Simulation summary

We ran DFT (r2SCAN) on intermetallic Sr<sub>2</sub>MnRh<sub>4</sub>Sn<sub>3</sub> (P-4m2, no. 115) and found that its net moment is 0.00 μB per atom. When K<sub>2</sub>PaF<sub>6</sub> (potassium protactinium fluoride) (P4<sub>2</sub>/mnm, no. 136) is calculated with DFT (r2SCAN), the net moment is 0.11 μB per atom.